When ordered Mg0.25Hg0.75Te (space group Pm) is calculated with PBEsol, the formation enthalpy is -0.3 eV per atom.